Calculated properties

Calculations on a Hf-on-Nb substitution (HfNb) in hexagonal TaNb$_3$N$_4$ [P$\bar{6}$m2, No. 187] (on 1 of 9 sublattice sites) with DFT (PBE) (remark: doubtful) yield a density of states within about 0.4 eV of the Fermi level of 0.201 states/eV per atom.